Simulation summary

formula  space group  system  functional  remark  result
individual Mo adatom on Ru(0001) in the presence of 0.25 ML of coadsorbed I  -  -  transition-state theory on r²SCAN+rVV10  not checked against measurements; the search for paths was incomplete; the slab's magnetism may be an artefact; the added element's arrangement is assumed  jump rate per path along the easiest diffusion direction at 25 °C 1100 s⁻¹; jump rate per path along the easiest diffusion direction at 100 °C 86000 s⁻¹; jump rate per path along the easiest diffusion direction at 250 °C 1.3e+07 s⁻¹; jump rate per path along the easiest diffusion direction at 400 °C 2.1e+08 s⁻¹
reactant complex of the gas-phase reaction HfCp2Cl2 + Si(NH2)4 → Hf(NHSi(NH2)3)Cp2Cl + HCl  -  singlet; second reactant: a molecular model of an amino group; surface modeled: silicon nitride  r²SCAN-D4//ωB97X-D3(BJ)  not checked against measurements  enthalpy relative to the separated reactants at 298 K -21.2 kJ/mol
free monolayer of h-BN  -  one impact of a neutral 25 eV H atom, incident along the normal, on a line that passes 0.71 Å from B at the top and 0.73 Å from N at the top, slab at 0 K, at the moment of the greatest force on the projectile  r²SCAN molecular dynamics  one trajectory, not a mean  projectile force F_proj 25.0 eV/Å; nearest-neighbour projectile–B separation dNN 0.79 Å; projectile depth below the topmost host atom (negative if above) -0.34 Å; kinetic energy of the projectile 14.31 eV
BaSnO3  Pm-3m  cubic perovskite structure, in tension along [100], other stresses relaxed  r²SCAN  -  volume strain εV in tension at ε = 1% 0.5 %; volume strain εV in tension at ε = 2.5% 1.3 %; volume strain εV in tension at ε = 5% 2.8 %
OH-terminated amorphous SiO2 (4.1 OH nm⁻²)  -  band of the rock of CH3 bonded to C (mixed with the C-C stretch of CH2 bonded to C and Si; wag of CH2 bonded to C and Si; one mode per cell) at the reacting site after the step O-H* + Si(nPr)Cl3 → O-Si(nPr)Cl2* + HCl, 1.5 nm² cell  PBEsol  such values missed their lab check in r2SCAN+rVV10; one small patch, and a learned potential made the glass; the product may have lower forms  harm. freq. 1056 1/cm
a-GaZnO (Ga:Zn = 1:1)  -  O atom (bonded to 2 Ga and 1 Zn; 3.51 Å from the defect) at interstitial H (charge +1; as a hydroxyl; nearest metals Ga at 2.4 Å, Zn at 2.6 Å, Zn at 2.6 Å, Ga at 2.6 Å and Zn at 2.7 Å)  r²SCAN  such values missed their lab check; a learned potential made the glass  nuclear quadrupole coupling constant C_Q of ¹⁷O 5.40 MHz; EFG asymmetry parameter η 0.37
clean monoclinic HfO2(-111)  -  ordered monolayer of the thiol C6HF5S (R-SH → RS* + H*, R = pentafluorophenyl, H* on a surface anion), 3.44 molecules per nm², 3 per cell  BEEF-vdW on rev-vdW-DF2 geometries  this kind of calculation missed its lab check; such changes were mostly too negative; protons moved, so the layer isn't quite the equation's product  surface-dipole contribution to the work function change on coating (vacuum-level step, no band bending) 0.56 eV
SiO2 on the polar faces of GaN  -  O vacancy (charge 0; 2.7 Å into the amorphous SiO2 from the interface at the N face (000-1) of GaN; nearest its centre are Si at 0.9 Å, Si at 1.7 Å and O at 1.8 Å) in a stack  PBEsol on HSE06 geometries  atoms' shifts narrowly missed their lab check; one small model of the interface  change in initial-state N 1s binding energy caused by the defect at one atom 3.7 Å from its centre -1.71 eV; change in initial-state Si 2p binding energy caused by the defect at one atom 3.8 Å from its centre 0.55 eV; change in initial-state O 1s binding energy caused by the defect at one atom 4.0 Å from its centre -0.06 eV; change in initial-state Ga 2p binding energy caused by the defect at one atom 4.1 Å from its centre 0.22 eV
substrate-free Hf0.5Zr0.5O2 film 5 cation layers thick, cut parallel to the (111) plane of the monoclinic P21/c crystal  -  Hf and Zr in alternate planes, with 3 NH3 taken up on each face per 49 Å² cell  r²SCAN+rVV10  not checked against measurements; sensitive to the arrangement of H  size of the vacuum-level shift from one face to the other 0.00 eV; ΔIP vs. bare film (bulk VBM reference, mean of both surfaces) -2.78 eV
MgO  Fm-3m  S on O's site, charge +3, spin 1/2, about C1 symmetry, nucleus: O with 6 Mg at 2.09 to 2.18 Å, 3.14 Å from the atom with the most spin  DD-PBE0 on HSE06 geometries  this charge is never the stable one  isotropic part of the ¹⁷O hyperfine tensor -1.05 MHz; ¹⁷O anisotropic HFCC A_aniso (A∥ = A_iso + 2A_aniso) -2.65 MHz; ¹⁷O CQ 0.96 MHz; spin density integrated over the atom's Voronoi cell 0.014 electrons
2H-AlN  -  point defect Ni(Al), charge -2, spin 1/2, about Cs symmetry, nucleus: Al with 4 N at 1.88 to 1.89 Å, 5.06 Å from the atom with the most spin  HSE06  -  ²⁷Al quadrupolar coupling constant -0.51 MHz; spin density integrated over the atom's Voronoi cell 0.001 electrons; atomic p spin population ρp (PAW sphere) 0.001 electrons
RuH2(PF3)4(ads) → RuH2(PF3)3(ads) + PF3(ads) on RuAl(100) (Al termination, H precoverage 13.6 nm⁻²)  -  1.61 nm² cell  rev-vdW-DF2  this method missed its lab check on clean surfaces' barriers; an adsorbed state may be short-lived; it may split as it lands; only an estimate, as no saddle converged  forward activation barrier from the adsorbed reactant 0.53 eV